Task: estimate the r²SCAN result for a wurtzite GaSb(10-10) slab (film thickness 7.6 Å).
Answer: mean distance to the nearest neighbour 2.614 Å, distance between the film's outermost nuclei 5.584 Å and shortest distance between two atoms 2.579 Å

Task: estimate the GGA-PBEsol result for the (110) surface of CoFe (space group Pm-3m) (9.9 Å film).
Answer: density of states within about 0.2 eV of the Fermi level 0.669 states/eV per atom, spin polarisation near the Fermi level -56.41 % and largest spin moment on one atom 2.834 μB

Q: What does GGA-PBE give for Fe2NiPt (space group Pmmm, No. 47) (remark: without LO-TO splitting)?
A: The highest zone-center phonon is 252 cm-1.

Q: What does GGA-PBE give for an ordered Si1.5Sn0.5C(11-20) slab (space group P3m1, No. 156) (film thickness 3.5 Å)?
A: The mean distance to the nearest neighbour is 1.917 Å, the distance between the film's outermost nuclei is 2.955 Å and the shortest distance between two atoms is 1.351 Å.